At the DFT-HSE06 level, an O vacancy with added H near the interface of monoclinic HfO2(001) on amorphous SiO2 (5.9 Å into the monoclinic HfO2 from interface 1) (remark: one site in one model; includes a wider rearrangement of the stack; its depth differs with its charge; not checked against measurements) shows a binding energy (positive if bound) relative to interstitial H 4.7 Å into the monoclinic HfO2 (Fermi level at the CBM of monoclinic HfO2) of 0.27 eV.